Relaxed structures from a DFT study of the reaction Ni(CH2CHCH2)2* + H* → Ni(CH2CHCH2)* + CH3CHCH2* on Ni-terminated δ-Ni2Si(100) (axes b < a < c) precovered with 7.6 H per nm²

They can include metastable forms and reference structures, such as a clean host or a free molecule. Learned potentials proposed many of the starting structures, and made any amorphous part.

A slab (H8Ni48Si24), relaxed in rev-vdW-DF2 with the first 32 atoms held:
80
Lattice="10.2355 0 0 -0.551 10.2207 0 0 0 25" pbc="T T F"
Ni 0.311 1.679 6
Ni 7.85 4.234 6
Ni 5.154 6.789 6
Ni 2.457 9.344 6
Ni 4.737 0.949 6.646
Ni 2.041 3.504 6.646
Ni 9.58 6.059 6.646
Ni 6.883 8.614 6.646
Si 9.008 0.055 6.872
Si 6.311 2.61 6.872
Si 3.615 5.165 6.872
Si 0.918 7.72 6.872
Si 2.542 1.332 7.232
Si -0.155 3.887 7.232
Si 7.384 6.443 7.232
Si 4.687 8.998 7.232
Ni 8.507 2.226 7.459
Ni 5.81 4.782 7.459
Ni 3.114 7.337 7.459
Ni 0.417 9.892 7.459
Ni 6.777 0.401 8.104
Ni 4.081 2.956 8.104
Ni 1.384 5.511 8.104
Ni 8.923 8.067 8.104
Ni 0.762 2.154 8.508
Ni 8.3 4.709 8.508
Ni 5.604 7.264 8.508
Ni 2.907 9.819 8.508
Ni 9.268 0.329 9.154
Ni 6.571 2.884 9.154
Ni 3.874 5.439 9.154
Ni 1.178 7.994 9.154
Si 4.981 1.227 9.328
Si 9.847 6.318 9.337
Si 7.134 8.878 9.278
Si 2.299 3.777 9.396
Si 8.753 2.487 9.724
Si 0.664 10.149 9.737
Si 6.046 5.033 9.783
Si 3.354 7.586 9.786
Ni 7.636 6.699 9.943
Ni 4.933 9.262 9.94
Ni 2.764 1.586 9.976
Ni 0.09 4.123 9.976
Ni 4.468 3.435 10.537
Ni 1.833 5.936 10.526
Ni 7.206 0.937 10.578
Ni 9.429 8.516 10.574
Ni 0.278 1.652 11.023
Ni 7.884 4.177 11.052
Ni 5.197 6.827 11.092
Ni 2.405 9.378 11.063
Ni 6.876 8.61 11.491
Ni 4.733 0.913 11.557
Ni 9.552 6.04 11.569
Ni 1.976 3.408 11.676
Si 9.013 0.056 11.894
Si 6.263 2.526 12.172
Ni 5.808 4.736 12.237
Si 3.594 5.122 12.193
Ni 3.066 7.31 12.231
Si 0.84 7.647 12.169
Si 2.54 1.244 12.305
Si 9.974 3.866 12.287
Si 7.376 6.396 12.274
Si 4.635 8.978 12.271
Ni 8.467 2.151 12.616
Ni 0.355 9.836 12.597
Ni 4.081 2.912 12.867
Ni 1.365 5.442 12.875
Ni 6.812 0.278 12.957
Ni 8.796 8.098 12.954
H 1.436 3.849 13.239
H 7.346 9.096 13.168
H 1.753 0.534 13.614
H 9.341 3.06 13.622
H 7.761 1.324 13.847
H 8.014 6.945 13.786
H -0.431 9.096 13.834
H 5.147 9.651 13.779
